When In₁₁HfSn₄O₂₄ (C2) is calculated with r2SCAN+rVV10, the volume is 13.3 Å³ per atom.
When LiTl₂MoF₆ (Fm3̄m) is calculated with r2SCAN+U, the volume is 14.6 Å³ per atom.
When Mg₂W₃O₈ (R3m) is calculated with r2SCAN+U, the volume is 11.5 Å³ per atom.
We ran r2SCAN+rVV10 on TlAgCd2Te4 (Pmn21) and found that its volume is 34.6 Å³ per atom.
When MnV₄O₁₀ (C2) is calculated with r2SCANh, the volume is 10.0 Å³ per atom.
When AlCr₂Nb₃O₁₂ (P2/c) is calculated with r2SCAN meta-GGA, the volume is 10.4 Å³ per atom.
We ran DFT (PBEsol) on Mo₃Si₄ (I4/mmm) and found that its volume is 13.6 Å³ per atom.
We ran r2SCAN meta-GGA on Co₂NiGaSn₂ (Cmmm) and found that its volume is 16.2 Å³ per atom.